Simulation summary

Cs3Zr2Cl9 (space group P63/mmc), species: Cl2 / r²SCAN+rVV10 / Cl2 release energy 6.05 eV per molecule / weight fraction released as Cl2 in the first step 15.8 %
CuLiRb2Cl6 (space group Fm-3m) / r²SCAN+rVV10 / Cl2 release energy 0.61 eV per molecule / weight fraction released as Cl2 in the first step 7.8 %
AlFeCl6 (space group R3) / r²SCAN+rVV10 / Cl2 release energy 2.33 eV per molecule / weight fraction released as Cl2 in the first step 12.0 %